| compound | space group | functional | result |
|---|---|---|---|
| Sc5Ru6Al | Immm | r²SCAN | L* value 65; a* 3; CIELAB b* -9; CIELAB chroma C* 9 |
| UCa₃N₄ | P2/c | r²SCAN | average Bader volume per Ca atom 12.4 Å^3; average Bader volume per U atom 15.4 Å^3; average Bader volume per N atom 16.5 Å^3 |